Calculated properties

IrMo5V6 in Immm, no. 71; DFT-r2SCAN; bulk modulus K 250 GPa
Y4Ge3 in I-43d, no. 220; DFT-r2SCAN; bulk modulus K 72 GPa
KFe3(SO4)2(OH)6 in R-3m; r2SCAN+U; bulk modulus K 54 GPa
CuLaCa in Cmcm, no. 63; DFT-r2SCAN; bulk modulus K 27 GPa